Computed values

Within GGA-PBEsol, S replacing Al at the coincidence heterointerface of NiAl(110) and the Si-terminated (111) face of 3C-SiC (one impurity atom per 1.16 nm², near-coincidence match of 10:14 surface cells, in-plane rotation 10.9°, misfit accommodated by straining SiC 1.4% and -0.6%) (remark: the same calculation in r2SCAN missed its lab check; an idealized interface, with no sites tried inside the SiC) is found to have a ΔW_sep per solute atom (Rice-Wang), solute on the NiAl fracture surface, negative for embrittlement of -0.01 eV. m-phase ZrO2 with P21/c symmetry (film constrained in plane to the (001) net of the polar phase, biaxially strained by 0%, in its own energetically favored orientation) was studied in r²SCAN+rVV10 (remark: not checked against measurements), where its shortest pseudocubic lattice parameter equals 5.061 Å, its intermediate pseudocubic lattice parameter equals 5.269 Å and its longest cell edge in the pseudocubic setting equals 5.271 Å. CH3C(O)CHC(C)O adsorbed on the Si-terminated CoSi2(111) surface was studied in rev-vdW-DF2 (remark: this method missed its lab check; the surface itself rearranges), where its E_f [CH4(g)/H2O(g)/H2(g) reference] equals 5.24 eV. The ligand transfer F* + SiCl4 → Cl* + SiFCl3, which hands Cl to a top Ga atom (originally bonded to 3 F and 2 O) on fluorinated β-Ga2O3(010), with 11.6 F per nm² (1.37 nm² cell) was studied in rev-vdW-DF2//r²SCAN+rVV10 (remark: r2SCAN+rVV10 missed its lab check on barriers; the surface is metastable, as it has a lower form), where its activation energy from the adsorbed state equals 0.38 eV, its transition-state energy vs. reactants at infinite separation equals -0.13 eV and its backward barrier from the adsorbed product state equals 0.48 eV. Within r²SCAN, cubic zinc-blende AlN with 16.7% of the cations substituted by Nd (zero external stress, random alloy modelled by one Al40Nd8N48 SQS) (remark: not checked against measurements) is found to have an a lattice parameter of 4.547 Å. Within r²SCAN+rVV10, TiCl4 adsorbed on bare wurtzite ZnO(10-10) (coverage 0.75 per nm², intact) (remark: not checked against measurements; at best metastable, as a reacted form is lower in r2SCAN+rVV10) is found to have an adsorption energy (negative if bound) of -3.33 eV. F_i in baddeleyite-type hafnium oxide (net magnetization 1 μB (q = 0), 0 μB (q = -1), metastable geometry for q = -1) was studied in HSE06, where its configuration-coordinate difference ΔQ between the q = 0 and q = -1 equilibrium geometries equals 4.14 amu^½ Å and its maximum atomic displacement between charge states 0 and -1 equals 0.33 Å. Vacancy-mediated migration of Ru in niobium diboride (#191) (on the Nb sublattice, in a pair with one Nb vacancy) was studied in optB86b-vdW on r²SCAN geometries (remark: not checked against measurements), where its solute–vacancy binding energy (positive = attractive) equals -0.02 eV.